| crystal | symmetry | functional | result |
|---|---|---|---|
| Cu3In intermetallic | No. 221 | M06-SX | density of states within about 0.2 eV of the Fermi level 0.204 states/eV per atom; mean Fermi velocity 15.94 10⁵ m/s |
| ZrHf3N4 (zirconium hafnium nitride) | No. 139 | DFT (r2SCAN) | density of states within about 0.2 eV of the Fermi level 0.296 states/eV per atom |